Calculated properties

According to r²SCAN+D3(BJ), a two-dimensional crystal of RuS in P4/nmm (2 layers) has a density of states within about 0.2 eV of the Fermi level of 0.277 states/eV per atom.
According to PBEsol, Ti3MoGa2 in P4/mmm has a density of states within about 0.2 eV of the Fermi level of 0.577 states/eV per atom, a shear modulus (Hill average) of 50.69 GPa, a Young's modulus (Hill average) of 136.0 GPa, an elastic constant C11 of 196.9 GPa, an elastic constant C12 of 142.7 GPa and an elastic constant C13 of 103.7 GPa.
At the WC level, the (1 1 0) surface of MoIr2Al in P4/mmm (4.0 Å film) shows a density of states within about 0.2 eV of the Fermi level of 0.954 states/eV per atom.
According to GAM, Sc2TiZn3 in P4/mmm has a density of states within about 0.2 eV of the Fermi level of 0.964 states/eV per atom.